Simulation summary

A Si-site vacancy (V_Si) in α-quartz silicon dioxide (charge -1, spin 1/2, about C1 symmetry, nucleus: O with 1 Si at 1.64 Å, with the most spin) was studied in r2SCAN on HSE06 geometries (remark: this charge is never the stable one; in a test radical the isotropic part was over 25% off the all-electron value), where its isotropic part of the ¹⁷O hyperfine tensor equals -85.9 MHz and its ¹⁷O dipolar hyperfine coupling T (A∥ = a_iso + 2T) equals -121 MHz.

Within r2SCAN-D4//ωB97X-D3(BJ), the gas-phase dissociative electron attachment e⁻ + Mo(NtBu)2Br2 → Mo(NtBu)Br2⁻ + NtBu (remark: not checked against measurements; the double hybrid and the other functionals disagree; a ground state's spin is unsure) is found to have a reaction threshold energy from thermochemistry at 0 K of 2.93 eV.

the gas-phase dissociative electron attachment e⁻ + Zr(OMe)2 → Zr(OMe)⁻ + OCH3 was studied in r2SCAN-D4//ωB97X-D3(BJ) (remark: not checked against measurements; a ground state's spin is unsure), where its reaction threshold energy from thermochemistry at 0 K equals 4.37 eV.

An O atom (bonded to 1 In and 2 Zn at 1.87 to 2.00 Å) in amorphous In-Ga-Zn-O (In:Ga:Zn = 3:1:2) (pristine, quenched model 5) was studied in LAK on r2SCAN geometries (remark: such values missed their lab check; a learned potential made the glass), where its ¹⁷O quadrupolar coupling constant C_Q equals 3.58 MHz.

Within r2SCAN+rVV10, an I atom (bonded to Si; one of 2 alike) of intact adsorbed SiI4 on clean RuAl(110) surface (areal coverage of 1.00 per square nanometer) (remark: at best metastable, as a reacted form is lower) is found to have a r(I-Si) of 2.53 Å and a height above the topmost non-hydrogen atom of the adsorbate-free surface of 4.2 Å.

Within rev-vdW-DF2, H adatom on Ru(10-15) is found to have a Bader charge on the adsorbate (net) of -0.28 e, an adsorption-induced work function shift Δφ for a surface area of 1.35 nm² per adsorbate of 0.10 eV and a highest harmonic vibrational frequency of the adsorbate of 1297 cm-1.

Within transition-state theory on PBEsol, a lone copper adatom at a B step on Cu(111) whose edge has ruthenium in every second site (remark: the same calculation in r2SCAN+rVV10 missed its lab check on barriers; the added element's arrangement is assumed; the prefactor is assumed, and may be tenfold off) is found to have a rate constant k(25 °C) per path for descent of the step by the exchange mechanism of 7.1e+10 s⁻¹.

bond cleavage in CH3C(CH3)CH3* yielding CH3C(CH2)CH3* and H* on the Mo/N-terminated (001) facet of β-phase Mo2N was studied in r2SCAN+rVV10//rev-vdW-DF2 (remark: the same calculation in rev-vdW-DF2 missed its lab check), where its forward barrier Ea,fwd, referenced to the adsorbed reactant equals 0.42 eV.

Within rev-vdW-DF2, MoOI3 adsorbed on Mo(110) precovered with 8.0 O per nm² (1.12 nm² cell) (remark: this method missed its lab check on clean surfaces; the layer rearranges into a higher form than its reference, and a lower one may exist; an adsorbed state may be short-lived) is found to have a ΔΔE_ads vs. clean surface (positive = weaker binding) of 2.26 eV.

A Zn atom (bonded to 4 O; 3.68 Å from the defect) at interstitial H (charge -1; as H on metal; nearest metals Zn at 1.6 Å, Zn at 2.7 Å, Zn at 2.8 Å, Zn at 3.0 Å and Zn at 3.2 Å) in amorphous gallium zinc oxide with an atomic Ga:Zn ratio of 1:5 was studied in r2SCAN meta-GGA (remark: not checked against measurements; a learned potential made the glass; usually not the lowest form at this charge; includes a lasting rearrangement of the glass; without the cell's charged background, about 0.2 eV higher per unit of positive charge; with the core hole its sign may differ), where its Zn 1s binding energy shift in the initial-state approximation, relative to the Zn mean in the pristine film equals 0.07 eV and its initial-state Zn 1s core-level shift (CLS) from the same atom's binding energy in the pristine structure equals 0.05 eV.

Within r2SCAN+rVV10, an unsupported 8-cation-layer HfO2 (112) slab cleaved from the tetragonal P42/nmc phase (hkl for a 3.6 × 3.6 × 5.2 Å cell, ε_biax = +1.5%, bare) (remark: not checked against measurements; it may have no barrier to the lower form; only metastable) is found to have an average bond distance in metal layer 7 counting from the face with the higher vacuum energy of 2.183 Å and an average bond distance in metal layer 8 counting from the face with the higher vacuum energy of 2.024 Å.

Within rev-vdW-DF2, PtF2* + H* → PtF* + HF* on the Si-terminated PtSi(011) surface (b < a < c) (remark: this method puts whole depositions too far uphill) is found to have a ΔEr (each adsorbed species calculated separately) of -0.39 eV.

Within RPBE//rev-vdW-DF2, boron nitride (BN) (No. 187) (remark: not checked against measurements) is found to have a formation free energy at 200 °C with harmonic phonons, referenced to α-boron and gaseous N2 at 1 bar of -0.863 eV/atom, a formation free energy at 300 °C with harmonic phonons, referenced to α-boron and gaseous N2 at 1 bar of -0.817 eV/atom and a formation free energy at 400 °C with harmonic phonons, referenced to α-boron and gaseous N2 at 1 bar of -0.771 eV/atom.

Within DFT-LDA, polar orthorhombic (Pca21) Hf0.5Zr0.5O2 with Y on 6.25% of the cation sites and compensating vacancies on 1.56% of the O sites (clamped to the polar phase's (111) plane at -3% biaxial strain, in its own lowest orientation, one quasi-random Hf15Zr15Y2O63 cell) (remark: not checked against measurements) is found to have a total energy difference with respect to the Pca2_1 ferroelectric film of -1.1 meV per formula unit.

Cu substituting for Al (Cu_Al) in corundum (aluminum oxide) (-1 charge state, S = 1/2, symmetry close to C1) was studied in PBEsol on HSE06 geometries, where its total aluminum spin population equals 0.01 electrons, its total copper spin population equals 0.63 electrons and its total oxygen spin population equals 0.36 electrons.

Within HSE06 hybrid DFT, hydrogen interstitial near the heterointerface of an amorphous Al2O3 film on amorphous In3GaZn2O8 (d = 0.5 Å from interface 1 into a-In3GaZn2O8, bonding: 1 O (q = +1), 1 Ga + 1 Zn (q = -1), EF = VBM of a-In3GaZn2O8, reference: molecular H2) (remark: one site in one model; not checked against measurements) is found to have a formation energy (q = +1) of -3.37 eV, a formation energy (q = 0) of 2.39 eV and a formation energy (q = -1) of 4.37 eV.